First-principles data

trigonal MoS8TiW2 (#156), neutral point defect H(i), 48-atom host supercell by vdW-DF3-opt1 → DOS near EF (about ±0.4 eV) 0.152 states/eV per atom
tetragonal CoCu2Pt (#139), (100) surface, 5.5 Å thick by EAM (force field) → surface energy σ 2.23 J/m²